Mg8Pt4Pd2ZnCu [#10]
functional: HSE12s
calculated VBM–CBM gap: 0.00 eV